Calculated properties

Cu/Co(0001) (single adatom, B step, triangular microfacet) by RPBE -> distance to the nearest Co atom at the step's foot 2.45 Å, AIM atomic charge at the step's foot -0.04 e, Hirshfeld local magnetic moment magnitude at the bottom of the step 0.07 Bohr magnetons